## glassy germanium-antimony-selenium (13 at.% Ge, 39 at.% Sb and 48 at.% Se)
r²SCAN with HSE06's shift results
remark: a learned potential made the glass; this method failed a lab check: Tauc gap, between like materials
computed Tauc bandgap Eg: 0.851 eV

## glassy Si₂₁.₆Al₉.₉Sr₆.₅O₅₇.₁N₅
DFT-r2SCAN results
remark: a learned potential made the glass
E_form: -2.892 eV atom⁻¹